Q: What does optB88-vdW//rev-vdW-DF2 give for H elimination from adsorbed SiH3CH3 to adsorbed SiH2CH3 on Si-terminated IrSi(011) (lattice axes b < a < c) carrying 7.6 preadsorbed Si/nm² (1.57 nm² cell) (remark: not checked against measurements)?
A: The reaction energy (each species adsorbed separately) is -0.91 eV.

Task: estimate the r²SCAN+rVV10 result for the reaction Si-O + NH3 → Si-NH2 + H-O of one molecule with one Si-O bond in a-SiOₓ (x = 1.5, Si44O66 model) (mean over 3 typical bonds) (remark: this method missed its lab check on reaction energies; the glass is a bond-switching model).
Answer: reaction energy (from the free gas and the empty glass, negative if favourable) 1.13 eV

Q: What does RPBE//rev-vdW-DF2 give for the elementary step *SiBr3CH3 → *SiBr2CH3 + *Br on tetragonal-phase MoSi2(110) with mixed Mo/Si termination (remark: not checked against measurements)?
A: The reaction energy (each species adsorbed separately) is -0.49 eV.

Q: What does r²SCAN+rVV10//rev-vdW-DF2 give for the surface reaction NH3* + O* → NH2* + OH* on the Al-terminated NiAl(100) surface (remark: not checked against measurements)?
A: The reaction energy (each species adsorbed separately) is -0.66 eV.